SevenNet-l3i5 (machine-learned potential) run on AlGaPBr, sheet (remark: doubtful: the cell and its end members may not have kept one structure) finished: energy of mixing from Al2PBr and Ga2PBr as such sheets = -29.27 meV/atom